compound; space group; system; functional; remark; surface energy γ [J/m^2]
VNbO4; Cmm2; (100) surface, 6.6 Å film; GAM; doubtful: it includes the strain energy of another functional's geometry; 0.27
(010)-oriented Cu2GeS3 surface; Fdd2, no. 43; 11.2 Å thin film; PET-OMAD-S (machine-learned potential); -; 0.42
Sr4S3; R-3m; (10-11) surface, 10.9 Å film; r2SCAN+SOC; doubtful: it includes the strain energy of another functional's geometry; 0.88
(111)-oriented Ti6CSb2 surface; Fm-3m, no. 225; 19.1 Å thin film; GGA-PBEsol; -; 1.52
(010)-oriented Pd4CuSn surface; C2/m, no. 12; 8.6 Å thin film; SOGGA; doubtful: it includes the strain energy of another functional's geometry; 1.82
(001)-oriented InAlSe2 surface; C2/c, no. 15; 17.2 Å thin film; HSE06; -; 0.40
(11-20)-oriented MgB surface; R-3m, no. 166; 6.2 Å thin film; LDA; doubtful: it includes the strain energy of another functional's geometry; 1.76
(110)-oriented Ti2NbIn surface; Fm-3m, no. 225; 4.6 Å thin film; MS-PBEl; doubtful: it includes the strain energy of another functional's geometry; 1.79
(100)-oriented ZrPS surface; P4/nmm, no. 129; 3.6 Å thin film; r2SCAN+SOC; -; 0.73
(101)-oriented Pt4Sn surface; I4/m, no. 87; 10.2 Å thin film; HSE06; doubtful: it includes the strain energy of another functional's geometry; 1.71
(110)-oriented SrAuAg surface; Pnma, no. 62; 4.0 Å thin film; PET-OMat-S (machine-learned potential); -; 0.65
(100)-oriented U2Ni2Sn surface; P4/mbm, no. 127; 10.0 Å thin film; MACE-MPA-0 (machine-learned potential); -; 1.61